Computed values

formula  symmetry  system  theory  ΔHf [eV atom⁻¹]
Cs3CuAg2P2  C2/m  -  r2SCAN  -0.40
ullmannite-type BiIrSe  -  without spin polarization  r2SCAN  -0.32
monoclinic CoRhPt₂Sn₄ intermetallic  P2/m, No. 10  -  r2SCAN  -0.38
Si3B2C4S  I-4m2  -  r2SCAN  -0.22